First-principles data

Task: estimate the PET-MAD-S 1.6 (machine-learned potential) result for hexagonal Sr2Y2CP2 (space group P-6m2, No. 187).
Answer: lowest zone-center optical phonon frequency (negative if imaginary) 59.52 cm^-1

Task: estimate the r2SCAN+rVV10 result for 2H-tungsten(IV) selenide.
Answer: lowest zone-center optical phonon frequency (negative if imaginary) 21.70 cm^-1

Q: What does DFT-PBE give for rhombohedral cesium metaniobate (space group R3m, No. 160)?
A: The lowest zone-center optical phonon frequency (negative if imaginary) is 137.9 cm^-1.

Task: estimate the DFT-PBE result for trigonal CdHgSTe (space group P3m1, No. 156).
Answer: lowest zone-center optical phonon frequency (negative if imaginary) 23.23 cm^-1